DFT results

DFT (LDA) gives ordered Cd0.25Zn0.75O (No. 156) (+4.5% [0001] uniaxial strain) a volume of 12.6 Å3/atom.